First-principles data

cubic carbon in No. 227 (pure shear stress on the (111) plane in the [1-10] direction) was studied in RPBE (remark: the same calculation in r2SCAN missed its lab check), where its theoretical strength in shear τth (first local maximum of the Cauchy stress) equals 99.8 GPa. Within DFT (r2SCAN), hexagonal zirconium diboride in No. 191 (structure type AlB2, shear plane (10-11), shear direction [-12-10], other σij = 0) (remark: this method missed its lab check) is found to have a theoretical strength in shear τth (first local maximum of the Cauchy stress) of 46.9 GPa and a normalized ideal shear strength τ_max/G of 0.181. cubic molybdenum in No. 229 (pure shear stress on the (110) plane in the [001] direction) was studied in RPBE (remark: the same calculation in r2SCAN missed its lab check), where its theoretical strength in shear τth (first local maximum of the Cauchy stress) equals 20.6 GPa. Within DFT (PBEsol), cubic tungsten in No. 229 (pure shear stress on the (112) plane in the [-1-11] direction) (remark: the same calculation in r2SCAN missed its lab check) is found to have a theoretical strength in shear τth (first local maximum of the Cauchy stress) of 18.3 GPa. Within DFT (PBEsol), cubic aluminum arsenide in No. 216 (pure shear stress on the (111) plane in the [11-2] direction) (remark: the same calculation in r2SCAN missed its lab check; another distortion may set in much earlier) is found to have a theoretical strength in shear τth (first local maximum of the Cauchy stress) of 4.74 GPa. orthorhombic nickel monosilicide in No. 62 (MnP-type phase, lattice parameters b < a < c, shear deformation in the (001)[010] system with relaxation of the other stresses) was studied in DFT (r2SCAN) (remark: this method missed its lab check; not well converged with the k-mesh, so an early peak may not be real), where its theoretical strength in shear τth (first local maximum of the Cauchy stress) equals 8.81 GPa and its normalized ideal shear strength τ_max/G equals 0.073. Within RPBE, Ir in Fm-3m (in shear on (111) along [11-2], other stresses relaxed) (remark: the same calculation in r2SCAN missed its lab check; in r2SCAN an instability sets in before the peak) is found to have a theoretical strength in shear τth (first local maximum of the Cauchy stress) of 17.8 GPa. Within RPBE, cubic gallium arsenide in No. 216 (pure shear stress on the (001) plane in the [100] direction) (remark: the same calculation in r2SCAN missed its lab check) is found to have a theoretical strength in shear τth (first local maximum of the Cauchy stress) of 10.2 GPa. cubic boron nitride in No. 216 (pure shear stress on the (111) plane in the [1-10] direction) was studied in DFT (PBEsol) (remark: the same calculation in r2SCAN missed its lab check; the crystal gives way abruptly), where its theoretical strength in shear τth (first local maximum of the Cauchy stress) equals 74.6 GPa. Within DFT (r2SCAN), an ordered alloy with Ga on 1 of 6 Al sites in AlN in P63mc (wurtzite structure, neutral Al5GaN6 cell of symmetry P31m, in shear on (10-10) along [-12-10], other stresses relaxed) (remark: not checked against measurements; earlier instabilities weren't tested) is found to have a theoretical strength in shear τth (first local maximum of the Cauchy stress) of 20.3 GPa, an engineering shear strain at peak shear stress of 24.5 % and a Δτ_ideal/τ_ideal(pure host) of 2.1 %. Within RPBE, cubic tantalum in No. 229 (pure shear stress on the (001) plane in the [100] direction) (remark: the same calculation in r2SCAN missed its lab check) is found to have a theoretical strength in shear τth (first local maximum of the Cauchy stress) of 13.0 GPa. hexagonal ruthenium in No. 194 (relaxed shear on the (0001) plane in the [1-100] direction at a fixed hydrostatic pressure of −2 GPa, stress and strain measured from equilibrium at that pressure) was studied in DFT (PBEsol) (remark: not checked against measurements), where its theoretical strength in shear τth (first local maximum of the Cauchy stress) equals 18.1 GPa and its engineering shear strain at peak shear stress equals 12.2 %. An ordered alloy with As on 1 of 16 Si sites in Si in Fd-3m (neutral Si15As cell of symmetry F-43m, in shear on (111) along [11-2], other stresses relaxed) was studied in DFT (PBEsol) (remark: not checked against measurements; earlier instabilities weren't tested), where its theoretical strength in shear τth (first local maximum of the Cauchy stress) equals 5.97 GPa, its engineering shear strain at peak shear stress equals 31.5 % and its Δτ_ideal/τ_ideal(pure host) equals -10.9 %. tetragonal tungsten disilicide in No. 139 (C11b crystal, shear plane (110), shear direction [1-11], cell otherwise free to relax) was studied in DFT (PBEsol) (remark: the same calculation in r2SCAN missed its lab check), where its theoretical strength in shear τth (first local maximum of the Cauchy stress) equals 28.6 GPa. Within DFT (PBEsol), an ordered alloy with Al on 1 of 6 Ga sites in GaN in P63mc (wurtzite structure, neutral Ga5AlN6 cell of symmetry P31m, in shear on (10-10) along [-12-10], other stresses relaxed) (remark: not checked against measurements; earlier instabilities weren't tested) is found to have a theoretical strength in shear τth (first local maximum of the Cauchy stress) of 18.9 GPa, an engineering shear strain at peak shear stress of 28 % and a Δτ_ideal/τ_ideal(pure host) of -1.2 %. cubic copper in No. 225 (relaxed shear on the (111) plane in the [11-2] direction at a fixed hydrostatic pressure of −2 GPa, stress and strain measured from equilibrium at that pressure) was studied in DFT (r2SCAN) (remark: not checked against measurements), where its theoretical strength in shear τth (first local maximum of the Cauchy stress) equals 2.27 GPa and its engineering shear strain at peak shear stress equals 13.1 %. Within DFT (r2SCAN), cubic palladium in No. 225 (pure shear stress on the (111) plane in the [1-10] direction) (remark: this method missed its lab check; a lower, probably false magnetic state was set aside) is found to have a theoretical strength in shear τth (first local maximum of the Cauchy stress) of 2.17 GPa and a normalized ideal shear strength τ_max/G of 0.076. rhombohedral alumina in No. 167 (corundum prototype, shear system (0001)[2-1-10], all other strains free to relax) was studied in RPBE (remark: the same calculation in r2SCAN missed its lab check), where its theoretical strength in shear τth (first local maximum of the Cauchy stress) equals 14.1 GPa. Within DFT (PBEsol), cubic titanium nitride in No. 225 (relaxed shear on the (110) plane in the [1-10] direction at a fixed hydrostatic pressure of −2 GPa, stress and strain measured from equilibrium at that pressure) (remark: not checked against measurements; in r2SCAN an instability sets in before the peak) is found to have a theoretical strength in shear τth (first local maximum of the Cauchy stress) of 30.6 GPa and an engineering shear strain at peak shear stress of 21 %. BaTiO3 in P4mm (tetragonal perovskite structure, in shear on (010) along [100], other stresses relaxed) was studied in DFT (r2SCAN) (remark: this method missed its lab check; in r2SCAN the structure is unstable, or nearly so, even before it's strained; earlier instabilities weren't tested; the crystal gives way abruptly), where its theoretical strength in shear τth (first local maximum of the Cauchy stress) equals 25.8 GPa. Within RPBE, cubic magnesium oxide in No. 225 (pure shear stress on the (110) plane in the [001] direction) (remark: the same calculation in r2SCAN missed its lab check; in r2SCAN an instability sets in before the peak) is found to have a theoretical strength in shear τth (first local maximum of the Cauchy stress) of 37.5 GPa. cubic indium phosphide in No. 216 (pure shear stress on the (111) plane in the [1-10] direction) was studied in HSE06 on r2SCAN geometries (remark: the same calculation in r2SCAN missed its lab check), where its ideal shear strength (estimated at the r2SCAN peak strain) equals 6.00 GPa. tetragonal zirconia in No. 137 (tetragonal structure, in shear on (010) along [001], other stresses relaxed) was studied in HSE06 on r2SCAN geometries (remark: the same calculation in r2SCAN missed its lab check), where its ideal shear strength (estimated at the r2SCAN peak strain) equals 0.58 GPa.